Compound & Space group & System & Method & Remark & ¹⁹⁹Hg principal hyperfine constant A$_{1}$ (smallest in magnitude) [MHz] & Intermediate-magnitude principal value of the ¹⁹⁹Hg hyperfine tensor [MHz] & Largest principal ¹⁹⁹Hg hyperfine interaction constant by absolute value [MHz] \\
\hline
α-aluminium oxide & R-3c, No. 167 & Hg replacing Al (Hg$_{Al}$), charge +2, spin 1/2, about C1 symmetry, nucleus: Hg with 6 O at 2.00 to 2.18 Å, part of the defect, 2.18 Å from the atom with the most spin & HSE06 & the isotropic part lacks core polarization & -1065 & -1355 & -1368 \\